First-principles data

substitutional Ti on an Al site near the amorphous Al2O3/amorphous InGaZnO4 interface, 1.3 Å into the a-Al2O3 from interface 1
functional: DFT-r2SCAN
remark: one site in one model; shallow levels aren't counted
thermodynamically stable charge state for all Fermi levels in the gap of amorphous InGaZnO4: 1 e